Relaxed structures from a DFT study of H2O2 adsorbed on Ir(111) precovered with 1.9 hfac per nm²

They can include metastable forms and reference structures, such as a clean host or a free molecule. Learned potentials proposed many of the starting structures, and made any amorphous part.

A slab (C15F18H5Ir150O8), relaxed in rev-vdW-DF2 with the first 100 atoms held:
196
Lattice="13.643 0 0 -6.8215 11.8152 0 0 0 30" pbc="T T F"
Ir 1.364 0.788 6
Ir 4.093 0.788 6
Ir 6.821 0.788 6
Ir 9.55 0.788 6
Ir 12.279 0.788 6
Ir 0 3.151 6
Ir 2.729 3.151 6
Ir 5.457 3.151 6
Ir 8.186 3.151 6
Ir 10.914 3.151 6
Ir -1.364 5.514 6
Ir 1.364 5.514 6
Ir 4.093 5.514 6
Ir 6.822 5.514 6
Ir 9.55 5.514 6
Ir -2.729 7.877 6
Ir 0 7.877 6
Ir 2.729 7.877 6
Ir 5.457 7.877 6
Ir 8.186 7.877 6
Ir -4.093 10.24 6
Ir -1.364 10.24 6
Ir 1.364 10.24 6
Ir 4.093 10.24 6
Ir 6.822 10.24 6
Ir 0 0 8.228
Ir 2.729 0 8.228
Ir 5.457 0 8.228
Ir 8.186 0 8.228
Ir 10.914 0 8.228
Ir -1.364 2.363 8.228
Ir 1.364 2.363 8.228
Ir 4.093 2.363 8.228
Ir 6.822 2.363 8.228
Ir 9.55 2.363 8.228
Ir -2.729 4.726 8.228
Ir 0 4.726 8.228
Ir 2.729 4.726 8.228
Ir 5.457 4.726 8.228
Ir 8.186 4.726 8.228
Ir -4.093 7.089 8.228
Ir -1.364 7.089 8.228
Ir 1.364 7.089 8.228
Ir 4.093 7.089 8.228
Ir 6.821 7.089 8.228
Ir -5.457 9.452 8.228
Ir -2.729 9.452 8.228
Ir 0 9.452 8.228
Ir 2.729 9.452 8.228
Ir 5.457 9.452 8.228
Ir 0 1.575 10.456
Ir 2.729 1.575 10.456
Ir 5.457 1.575 10.456
Ir 8.186 1.575 10.456
Ir 10.914 1.575 10.456
Ir -1.364 3.938 10.456
Ir 1.364 3.938 10.456
Ir 4.093 3.938 10.456
Ir 6.822 3.938 10.456
Ir 9.55 3.938 10.456
Ir -2.729 6.301 10.456
Ir 0 6.301 10.456
Ir 2.729 6.301 10.456
Ir 5.457 6.301 10.456
Ir 8.186 6.301 10.456
Ir -4.093 8.665 10.456
Ir -1.364 8.665 10.456
Ir 1.364 8.665 10.456
Ir 4.093 8.665 10.456
Ir 6.821 8.665 10.456
Ir -5.457 11.027 10.456
Ir -2.729 11.027 10.456
Ir 0 11.027 10.456
Ir 2.729 11.027 10.456
Ir 5.457 11.027 10.456
Ir 1.364 0.788 12.684
Ir 4.093 0.788 12.684
Ir 6.821 0.788 12.684
Ir 9.55 0.788 12.684
Ir 12.279 0.788 12.684
Ir 0 3.151 12.684
Ir 2.729 3.151 12.684
Ir 5.457 3.151 12.684
Ir 8.186 3.151 12.684
Ir 10.914 3.151 12.684
Ir -1.364 5.514 12.684
Ir 1.364 5.514 12.684
Ir 4.093 5.514 12.684
Ir 6.822 5.514 12.684
Ir 9.55 5.514 12.684
Ir -2.729 7.877 12.684
Ir 0 7.877 12.684
Ir 2.729 7.877 12.684
Ir 5.457 7.877 12.684
Ir 8.186 7.877 12.684
Ir -4.093 10.24 12.684
Ir -1.364 10.24 12.684
Ir 1.364 10.24 12.684
Ir 4.093 10.24 12.684
Ir 6.822 10.24 12.684
Ir 2.736 0.018 14.902
Ir 5.459 0.02 14.917
Ir 8.192 0.013 14.911
Ir 1.353 2.349 14.943
Ir 4.094 2.365 14.901
Ir 6.827 2.355 14.922
Ir 9.551 2.365 14.903
Ir -0.024 4.701 14.917
Ir 2.719 4.729 14.889
Ir 5.459 4.737 14.912
Ir 8.204 4.709 14.9
Ir 10.908 4.716 14.897
Ir -1.362 7.095 14.885
Ir 1.366 7.092 14.895
Ir 4.079 7.086 14.901
Ir 6.798 7.08 14.903
Ir 9.543 7.097 14.874
Ir 2.73 9.435 14.917
Ir -5.462 9.478 14.902
Ir -2.723 9.477 14.881
Ir 0.016 9.456 14.915
Ir 5.444 9.456 14.927
Ir 4.117 11.797 14.924
Ir 13.642 -0.001 14.979
Ir 12.273 2.362 14.956
Ir 10.9 1.514 17.05
Ir 6.82 3.942 17.049
Ir 4.079 3.962 17.042
Ir -0.028 6.296 17.048
Ir -2.718 6.362 17.042
Ir -4.085 8.636 17.046
Ir 6.848 8.638 17.047
Ir 0.026 1.619 17.148
Ir 2.757 1.608 17.141
Ir 5.497 1.577 17.13
Ir -1.389 3.959 17.147
Ir 1.367 3.964 17.066
Ir 5.49 6.286 17.114
Ir 8.196 6.321 17.056
Ir -1.374 8.678 17.056
Ir 1.34 8.677 17.135
Ir -5.424 10.973 17.099
Ir -0.006 11.033 17.076
Ir 2.709 10.979 17.059
Ir 8.225 1.559 17.234
Ir 2.683 6.279 17.158
Ir 4.105 8.608 17.209
Ir -2.731 11.017 17.178
Ir 5.444 10.999 17.151
Ir 9.518 4.023 17.257
O 10.521 1.311 18.995
O -4.899 10.823 19.031
O -0.09 1.586 19.142
O 5.308 6.728 19.052
C 4.253 7.609 19.145
O 5.546 11.082 19.05
C -3.63 11.366 19.102
C 3.009 1.084 19.222
C 9.248 1.802 19.169
O 5.274 1.921 19.188
O -1.94 3.809 19.152
C 2.952 6.751 19.237
O 1.202 8.416 19.224
H 12.825 0.134 19.313
C 9.235 3.288 19.267
C 10.407 4.152 19.281
H -0.742 2.264 19.44
H 2.068 1.303 19.747
C 4.112 1.898 19.673
H 8.346 3.711 19.745
C 1.757 7.41 19.732
H 3.175 5.843 19.814
F -2.541 6.396 19.835
F 1.592 11.588 20.148
C 10.251 5.396 20.181
F 8.998 5.906 20.184
F -2.865 9.357 20.166
C -2.888 10.702 20.282
C 8.614 1.088 20.379
C 4.507 8.467 20.408
F -1.609 11.134 20.385
F 0.377 5.668 20.487
F 5.773 8.894 20.471
F 3.662 9.517 20.487
F 7.434 1.642 20.729
F 2.684 3.459 20.769
C 3.892 2.85 20.873
F 4.836 3.803 20.925
C 1.002 6.793 20.938
F 9.443 1.192 21.447
F 10.553 5.04 21.448
F 0.078 7.627 21.421
F -3.511 10.999 21.448
F 4.29 7.702 21.519
F 1.832 6.433 21.929
F 3.913 2.152 22.024

A slab (C15F18H5Ir150O8), relaxed in rev-vdW-DF2 with the first 100 atoms held:
196
Lattice="13.643 0 0 -6.8215 11.8152 0 0 0 30" pbc="T T F"
Ir 1.364 0.788 6
Ir 4.093 0.788 6
Ir 6.821 0.788 6
Ir 9.55 0.788 6
Ir 12.279 0.788 6
Ir 0 3.151 6
Ir 2.729 3.151 6
Ir 5.457 3.151 6
Ir 8.186 3.151 6
Ir 10.914 3.151 6
Ir -1.364 5.514 6
Ir 1.364 5.514 6
Ir 4.093 5.514 6
Ir 6.822 5.514 6
Ir 9.55 5.514 6
Ir -2.729 7.877 6
Ir 0 7.877 6
Ir 2.729 7.877 6
Ir 5.457 7.877 6
Ir 8.186 7.877 6
Ir -4.093 10.24 6
Ir -1.364 10.24 6
Ir 1.364 10.24 6
Ir 4.093 10.24 6
Ir 6.822 10.24 6
Ir 0 0 8.228
Ir 2.729 0 8.228
Ir 5.457 0 8.228
Ir 8.186 0 8.228
Ir 10.914 0 8.228
Ir -1.364 2.363 8.228
Ir 1.364 2.363 8.228
Ir 4.093 2.363 8.228
Ir 6.822 2.363 8.228
Ir 9.55 2.363 8.228
Ir -2.729 4.726 8.228
Ir 0 4.726 8.228
Ir 2.729 4.726 8.228
Ir 5.457 4.726 8.228
Ir 8.186 4.726 8.228
Ir -4.093 7.089 8.228
Ir -1.364 7.089 8.228
Ir 1.364 7.089 8.228
Ir 4.093 7.089 8.228
Ir 6.821 7.089 8.228
Ir -5.457 9.452 8.228
Ir -2.729 9.452 8.228
Ir 0 9.452 8.228
Ir 2.729 9.452 8.228
Ir 5.457 9.452 8.228
Ir 0 1.575 10.456
Ir 2.729 1.575 10.456
Ir 5.457 1.575 10.456
Ir 8.186 1.575 10.456
Ir 10.914 1.575 10.456
Ir -1.364 3.938 10.456
Ir 1.364 3.938 10.456
Ir 4.093 3.938 10.456
Ir 6.822 3.938 10.456
Ir 9.55 3.938 10.456
Ir -2.729 6.301 10.456
Ir 0 6.301 10.456
Ir 2.729 6.301 10.456
Ir 5.457 6.301 10.456
Ir 8.186 6.301 10.456
Ir -4.093 8.665 10.456
Ir -1.364 8.665 10.456
Ir 1.364 8.665 10.456
Ir 4.093 8.665 10.456
Ir 6.821 8.665 10.456
Ir -5.457 11.027 10.456
Ir -2.729 11.027 10.456
Ir 0 11.027 10.456
Ir 2.729 11.027 10.456
Ir 5.457 11.027 10.456
Ir 1.364 0.788 12.684
Ir 4.093 0.788 12.684
Ir 6.821 0.788 12.684
Ir 9.55 0.788 12.684
Ir 12.279 0.788 12.684
Ir 0 3.151 12.684
Ir 2.729 3.151 12.684
Ir 5.457 3.151 12.684
Ir 8.186 3.151 12.684
Ir 10.914 3.151 12.684
Ir -1.364 5.514 12.684
Ir 1.364 5.514 12.684
Ir 4.093 5.514 12.684
Ir 6.822 5.514 12.684
Ir 9.55 5.514 12.684
Ir -2.729 7.877 12.684
Ir 0 7.877 12.684
Ir 2.729 7.877 12.684
Ir 5.457 7.877 12.684
Ir 8.186 7.877 12.684
Ir -4.093 10.24 12.684
Ir -1.364 10.24 12.684
Ir 1.364 10.24 12.684
Ir 4.093 10.24 12.684
Ir 6.822 10.24 12.684
Ir 2.732 0.014 14.902
Ir 5.454 0.02 14.919
Ir 8.187 0.011 14.909
Ir 12.29 2.34 14.944
Ir 1.36 2.351 14.933
Ir 4.096 2.363 14.902
Ir 6.827 2.362 14.948
Ir 9.548 2.367 14.903
Ir -0.003 4.716 14.873
Ir 2.73 4.732 14.89
Ir 5.467 4.73 14.934
Ir 8.184 4.709 14.895
Ir 10.904 4.711 14.902
Ir -4.094 7.094 14.872
Ir -1.365 7.092 14.891
Ir 1.368 7.096 14.898
Ir 4.078 7.088 14.901
Ir 6.799 7.077 14.902
Ir 2.732 9.441 14.92
Ir -5.46 9.473 14.901
Ir -2.722 9.475 14.885
Ir 0.012 9.455 14.92
Ir 5.439 9.459 14.93
Ir 4.102 11.813 14.93
Ir 13.639 -0.001 14.985
Ir 4.054 3.956 17.04
Ir 8.221 6.325 17.039
Ir -4.079 8.625 17.048
Ir 6.844 8.636 17.045
Ir 0.007 1.625 17.148
Ir 2.752 1.599 17.138
Ir 5.471 1.564 17.137
Ir 10.902 1.557 17.075
Ir 6.814 3.935 17.117
Ir -1.363 3.983 17.058
Ir 1.351 3.969 17.063
Ir -2.721 6.313 17.077
Ir -0.034 6.289 17.053
Ir 5.485 6.304 17.097
Ir -1.381 8.663 17.063
Ir 1.342 8.685 17.129
Ir -5.435 10.961 17.095
Ir -0.012 11.026 17.076
Ir 2.71 10.992 17.066
Ir 8.225 1.551 17.216
Ir 9.553 3.978 17.16
Ir 2.675 6.282 17.155
Ir 4.107 8.618 17.225
Ir -2.739 11.006 17.192
Ir 5.457 11 17.16
O 10.458 1.448 19.009
O 5.284 6.687 19.043
O -4.936 10.813 19.035
O -0.048 1.653 19.079
C 9.168 1.917 19.131
C 4.243 7.585 19.144
O 5.503 11.219 19.128
C -3.663 11.344 19.108
C 2.992 1.07 19.213
O 5.253 1.9 19.199
C 9.261 3.47 19.24
O 6.961 4.203 19.188
C 2.929 6.747 19.238
O 1.205 8.439 19.219
H 13.05 0.84 19.346
H 6.05 10.522 19.54
H 2.047 1.298 19.732
C 4.108 1.841 19.71
C 8.085 4.162 19.739
C 1.745 7.426 19.73
H 10.158 3.723 19.825
H 3.138 5.836 19.815
F -2.868 9.327 20.139
F 1.552 11.705 20.153
C -2.937 10.668 20.291
C 8.58 1.207 20.375
C 4.518 8.403 20.423
F 5.801 8.864 20.447
F -1.675 11.135 20.447
F 0.407 5.675 20.551
F 3.68 9.447 20.568
F 2.859 3.567 20.736
F 7.406 1.752 20.77
F 9.048 6.038 20.777
C 3.887 2.705 20.974
C 8.219 4.992 21.039
C 0.993 6.838 20.951
F 4.967 3.419 21.299
F 9.438 1.313 21.416
F 0.039 7.664 21.39
F -3.604 10.907 21.447
F 7.048 5.47 21.46
F 4.386 7.618 21.52
F 3.543 1.931 22.02
F 8.775 4.255 22.021
F 1.828 6.552 21.965

A slab (C15F18H5Ir150O8), relaxed in rev-vdW-DF2 with the first 100 atoms held:
196
Lattice="13.643 0 0 -6.8215 11.8152 0 0 0 30" pbc="T T F"
Ir 1.364 0.788 6
Ir 4.093 0.788 6
Ir 6.821 0.788 6
Ir 9.55 0.788 6
Ir 12.279 0.788 6
Ir 0 3.151 6
Ir 2.729 3.151 6
Ir 5.457 3.151 6
Ir 8.186 3.151 6
Ir 10.914 3.151 6
Ir -1.364 5.514 6
Ir 1.364 5.514 6
Ir 4.093 5.514 6
Ir 6.822 5.514 6
Ir 9.55 5.514 6
Ir -2.729 7.877 6
Ir 0 7.877 6
Ir 2.729 7.877 6
Ir 5.457 7.877 6
Ir 8.186 7.877 6
Ir -4.093 10.24 6
Ir -1.364 10.24 6
Ir 1.364 10.24 6
Ir 4.093 10.24 6
Ir 6.822 10.24 6
Ir 0 0 8.228
Ir 2.729 0 8.228
Ir 5.457 0 8.228
Ir 8.186 0 8.228
Ir 10.914 0 8.228
Ir -1.364 2.363 8.228
Ir 1.364 2.363 8.228
Ir 4.093 2.363 8.228
Ir 6.822 2.363 8.228
Ir 9.55 2.363 8.228
Ir -2.729 4.726 8.228
Ir 0 4.726 8.228
Ir 2.729 4.726 8.228
Ir 5.457 4.726 8.228
Ir 8.186 4.726 8.228
Ir -4.093 7.089 8.228
Ir -1.364 7.089 8.228
Ir 1.364 7.089 8.228
Ir 4.093 7.089 8.228
Ir 6.821 7.089 8.228
Ir -5.457 9.452 8.228
Ir -2.729 9.452 8.228
Ir 0 9.452 8.228
Ir 2.729 9.452 8.228
Ir 5.457 9.452 8.228
Ir 0 1.575 10.456
Ir 2.729 1.575 10.456
Ir 5.457 1.575 10.456
Ir 8.186 1.575 10.456
Ir 10.914 1.575 10.456
Ir -1.364 3.938 10.456
Ir 1.364 3.938 10.456
Ir 4.093 3.938 10.456
Ir 6.822 3.938 10.456
Ir 9.55 3.938 10.456
Ir -2.729 6.301 10.456
Ir 0 6.301 10.456
Ir 2.729 6.301 10.456
Ir 5.457 6.301 10.456
Ir 8.186 6.301 10.456
Ir -4.093 8.665 10.456
Ir -1.364 8.665 10.456
Ir 1.364 8.665 10.456
Ir 4.093 8.665 10.456
Ir 6.821 8.665 10.456
Ir -5.457 11.027 10.456
Ir -2.729 11.027 10.456
Ir 0 11.027 10.456
Ir 2.729 11.027 10.456
Ir 5.457 11.027 10.456
Ir 1.364 0.788 12.684
Ir 4.093 0.788 12.684
Ir 6.821 0.788 12.684
Ir 9.55 0.788 12.684
Ir 12.279 0.788 12.684
Ir 0 3.151 12.684
Ir 2.729 3.151 12.684
Ir 5.457 3.151 12.684
Ir 8.186 3.151 12.684
Ir 10.914 3.151 12.684
Ir -1.364 5.514 12.684
Ir 1.364 5.514 12.684
Ir 4.093 5.514 12.684
Ir 6.822 5.514 12.684
Ir 9.55 5.514 12.684
Ir -2.729 7.877 12.684
Ir 0 7.877 12.684
Ir 2.729 7.877 12.684
Ir 5.457 7.877 12.684
Ir 8.186 7.877 12.684
Ir -4.093 10.24 12.684
Ir -1.364 10.24 12.684
Ir 1.364 10.24 12.684
Ir 4.093 10.24 12.684
Ir 6.822 10.24 12.684
Ir 2.736 0.004 14.899
Ir 5.451 0.002 14.908
Ir 8.19 0.005 14.902
Ir 1.35 2.349 14.915
Ir 12.286 2.332 14.938
Ir 4.103 2.396 14.925
Ir 6.838 2.373 14.915
Ir 9.549 2.362 14.898
Ir -0.014 4.731 14.878
Ir 2.73 4.73 14.892
Ir 5.447 4.733 14.95
Ir 8.184 4.71 14.89
Ir 10.898 4.715 14.894
Ir -4.09 7.104 14.875
Ir -1.368 7.109 14.899
Ir 1.374 7.084 14.908
Ir 4.078 7.085 14.904
Ir 6.808 7.084 14.888
Ir 2.736 9.441 14.901
Ir -5.439 9.469 14.928
Ir -2.717 9.472 14.9
Ir -0.008 9.454 14.899
Ir 5.442 9.457 14.933
Ir 4.105 11.808 14.931
Ir -6.813 11.8 14.994
Ir 2.753 1.632 17.047
Ir 1.31 3.943 17.039
Ir 8.211 6.296 17.023
Ir 6.848 8.655 17.041
Ir 10.895 1.547 17.077
Ir -0.003 1.607 17.139
Ir 5.483 1.579 17.069
Ir 6.816 3.911 17.114
Ir -1.376 3.967 17.051
Ir -2.725 6.267 17.053
Ir -0.037 6.313 17.065
Ir 5.531 6.328 17.062
Ir -4.105 8.587 17.069
Ir 1.327 8.672 17.066
Ir -5.384 10.993 17.143
Ir 0.027 11.032 17.069
Ir 2.716 10.963 17.066
Ir 8.212 1.546 17.204
Ir 4.081 3.974 17.151
Ir 9.547 3.963 17.168
Ir 2.622 6.296 17.238
Ir -1.39 8.649 17.216
Ir 4.107 8.622 17.244
Ir 5.464 10.989 17.163
Ir -2.672 11.113 17.25
O 10.427 1.424 19.018
O 5.498 6.74 19.014
O -3.664 8.352 19.015
O -0.085 1.626 19.05
C 9.141 1.899 19.121
O 3.863 4.484 19.134
C -2.402 8.871 19.149
O -4.852 10.902 19.137
O 5.525 11.196 19.136
C 9.231 3.458 19.24
O 6.923 4.159 19.184
C 3.128 6.887 19.236
C 4.436 7.592 19.182
C -2.39 10.356 19.247
H 13.043 0.79 19.324
C 2.947 5.446 19.28
C -3.556 11.226 19.275
H 6.109 10.523 19.538
H 2.328 7.459 19.713
H -1.498 10.774 19.726
F 2.656 1.682 19.758
H 10.12 3.707 19.838
F 1.198 3.857 19.758
C 8.039 4.118 19.75
F 1.541 11.675 20.132
C 3.436 0.653 20.169
F 4.708 1.106 20.224
C 1.794 4.992 20.197
F -1.732 6.843 20.221
C 8.497 1.191 20.332
F 0.827 5.923 20.337
C -1.689 8.186 20.326
F -0.391 8.572 20.423
C 4.663 8.407 20.467
F 5.933 8.894 20.532
F 7.268 1.69 20.613
F 3.793 9.424 20.598
F 8.734 6.092 20.8
C 8.12 4.913 21.076
F 3.055 0.336 21.424
F 9.26 1.357 21.435
F 2.303 4.733 21.419
F 4.512 7.598 21.547
F -2.294 8.522 21.492
F 6.913 5.161 21.585
F 8.859 4.258 21.993

A slab (C15F18H5Ir150O8), relaxed in rev-vdW-DF2 with the first 100 atoms held:
196
Lattice="13.643 0 0 -6.8215 11.8152 0 0 0 30" pbc="T T F"
Ir 1.364 0.788 6
Ir 4.093 0.788 6
Ir 6.821 0.788 6
Ir 9.55 0.788 6
Ir 12.279 0.788 6
Ir 0 3.151 6
Ir 2.729 3.151 6
Ir 5.457 3.151 6
Ir 8.186 3.151 6
Ir 10.914 3.151 6
Ir -1.364 5.514 6
Ir 1.364 5.514 6
Ir 4.093 5.514 6
Ir 6.822 5.514 6
Ir 9.55 5.514 6
Ir -2.729 7.877 6
Ir 0 7.877 6
Ir 2.729 7.877 6
Ir 5.457 7.877 6
Ir 8.186 7.877 6
Ir -4.093 10.24 6
Ir -1.364 10.24 6
Ir 1.364 10.24 6
Ir 4.093 10.24 6
Ir 6.822 10.24 6
Ir 0 0 8.228
Ir 2.729 0 8.228
Ir 5.457 0 8.228
Ir 8.186 0 8.228
Ir 10.914 0 8.228
Ir -1.364 2.363 8.228
Ir 1.364 2.363 8.228
Ir 4.093 2.363 8.228
Ir 6.822 2.363 8.228
Ir 9.55 2.363 8.228
Ir -2.729 4.726 8.228
Ir 0 4.726 8.228
Ir 2.729 4.726 8.228
Ir 5.457 4.726 8.228
Ir 8.186 4.726 8.228
Ir -4.093 7.089 8.228
Ir -1.364 7.089 8.228
Ir 1.364 7.089 8.228
Ir 4.093 7.089 8.228
Ir 6.821 7.089 8.228
Ir -5.457 9.452 8.228
Ir -2.729 9.452 8.228
Ir 0 9.452 8.228
Ir 2.729 9.452 8.228
Ir 5.457 9.452 8.228
Ir 0 1.575 10.456
Ir 2.729 1.575 10.456
Ir 5.457 1.575 10.456
Ir 8.186 1.575 10.456
Ir 10.914 1.575 10.456
Ir -1.364 3.938 10.456
Ir 1.364 3.938 10.456
Ir 4.093 3.938 10.456
Ir 6.822 3.938 10.456
Ir 9.55 3.938 10.456
Ir -2.729 6.301 10.456
Ir 0 6.301 10.456
Ir 2.729 6.301 10.456
Ir 5.457 6.301 10.456
Ir 8.186 6.301 10.456
Ir -4.093 8.665 10.456
Ir -1.364 8.665 10.456
Ir 1.364 8.665 10.456
Ir 4.093 8.665 10.456
Ir 6.821 8.665 10.456
Ir -5.457 11.027 10.456
Ir -2.729 11.027 10.456
Ir 0 11.027 10.456
Ir 2.729 11.027 10.456
Ir 5.457 11.027 10.456
Ir 1.364 0.788 12.684
Ir 4.093 0.788 12.684
Ir 6.821 0.788 12.684
Ir 9.55 0.788 12.684
Ir 12.279 0.788 12.684
Ir 0 3.151 12.684
Ir 2.729 3.151 12.684
Ir 5.457 3.151 12.684
Ir 8.186 3.151 12.684
Ir 10.914 3.151 12.684
Ir -1.364 5.514 12.684
Ir 1.364 5.514 12.684
Ir 4.093 5.514 12.684
Ir 6.822 5.514 12.684
Ir 9.55 5.514 12.684
Ir -2.729 7.877 12.684
Ir 0 7.877 12.684
Ir 2.729 7.877 12.684
Ir 5.457 7.877 12.684
Ir 8.186 7.877 12.684
Ir -4.093 10.24 12.684
Ir -1.364 10.24 12.684
Ir 1.364 10.24 12.684
Ir 4.093 10.24 12.684
Ir 6.822 10.24 12.684
Ir 2.739 0.018 14.907
Ir 5.452 0.017 14.923
Ir 8.184 0.014 14.916
Ir 1.359 2.354 14.938
Ir 4.096 2.365 14.905
Ir 6.825 2.357 14.924
Ir 9.546 2.371 14.9
Ir 12.266 2.36 14.945
Ir -0.025 4.701 14.924
Ir 2.718 4.733 14.896
Ir 5.459 4.738 14.919
Ir 8.205 4.71 14.904
Ir 10.91 4.717 14.903
Ir -1.361 7.094 14.89
Ir 1.366 7.089 14.901
Ir 4.078 7.082 14.901
Ir 6.803 7.075 14.905
Ir 9.546 7.093 14.878
Ir 2.722 9.434 14.912
Ir 5.443 9.444 14.894
Ir -5.457 9.469 14.901
Ir -2.723 9.479 14.887
Ir 0.012 9.457 14.918
Ir -6.809 11.811 14.927
Ir 4.095 11.812 14.891
Ir 10.913 1.482 17.046
Ir 4.08 3.967 17.049
Ir -2.719 6.357 17.05
Ir -4.085 8.64 17.047
Ir 6.839 8.656 17.048
Ir 0.006 1.589 17.122
Ir 5.498 1.574 17.127
Ir -1.379 3.942 17.147
Ir 6.826 3.943 17.054
Ir 1.364 3.957 17.075
Ir -0.028 6.293 17.054
Ir 5.492 6.292 17.121
Ir 8.203 6.316 17.059
Ir -1.378 8.683 17.063
Ir 1.339 8.679 17.131
Ir -5.455 10.981 17.091
Ir -0.013 11.031 17.078
Ir 2.735 10.978 17.058
Ir 5.454 10.982 17.07
Ir 2.747 1.619 17.155
Ir 8.231 1.555 17.235
Ir 2.693 6.286 17.174
Ir 4.116 8.637 17.192
Ir -2.758 11.019 17.209
Ir 9.531 4.016 17.276
O 10.513 1.235 19
O 5.348 6.822 19.054
C 4.278 7.69 19.117
O -4.984 10.914 19.066
C -3.677 11.405 19.12
C 3.021 1.128 19.243
C 9.245 1.756 19.168
O 5.309 1.904 19.187
O -1.91 3.703 19.168
O 1.2 8.437 19.217
O -0.237 1.528 19.273
C 9.255 3.242 19.278
C 10.439 4.085 19.289
C 2.992 6.816 19.25
H -1.071 2.061 19.476
C 4.156 1.903 19.689
C 1.791 7.462 19.744
H -6.534 11.568 19.73
O 13.022 0.179 19.752
H 2.119 1.384 19.814
H 8.376 3.674 19.765
H 3.238 5.923 19.84
F -2.456 6.309 19.86
F 1.504 11.566 20.132
C 10.317 5.324 20.2
F 9.076 5.86 20.218
F 5.742 9.268 20.166
F -2.983 9.372 20.191
C 4.546 8.648 20.296
C -2.977 10.716 20.308
C 8.596 1.051 20.376
F 3.592 9.599 20.414
F -1.693 11.12 20.444
F 0.582 5.667 20.669
F 7.45 1.655 20.758
F 2.802 3.515 20.805
C 3.979 2.843 20.905
F 4.967 3.745 20.983
C 1.1 6.88 21.001
F 9.446 1.096 21.433
F 0.107 7.663 21.432
F 10.62 4.947 21.463
F 4.579 7.96 21.463
F -3.622 11.023 21.465
F 3.953 2.125 22.045
F 1.981 6.696 22.003
